DFT results

crystal	functional	remark	calculated optical gap E_opt from Tauc extrapolation [eV]	refractive index at 633 nm
amorphous Ta2O5-Nb2O5-TeO2 (molar ratio 61.7:5:33.3)	r2SCAN with HSE06's shift	a learned potential made the glass	4.179	2.124
amorphous Si0.54Al0.46O1.49N0.18	r2SCAN with HSE06's shift	a learned potential made the glass	6.013	1.615